Calculated properties

| formula | symmetry | case | method | remark | result |
|---|---|---|---|---|---|
| trigonal ordered Cd$_{0.2}$Zn$_{0.8}$S | P3m1 | Li replacing Cd (Li$_{\mathrm{Cd}}$), site 1a at 0 0 0.21, in the growth that favours it most | r2SCAN with HSE06 band edges | further charges may be stable | formation energy (E$_{F}$ = E$_{g}$/2) -0.47 eV |
| B-ditantalum pentoxide | C2/c | Fe replacing Ta (Fe$_{\mathrm{Ta}}$) | r2SCAN with HSE06 band edges | - | unpaired electron count at charge +1 4; unpaired electron count at charge 0 3; unpaired electron count at charge -1 4; unpaired electron count at charge -2 5; unpaired electron count at charge -3 4 |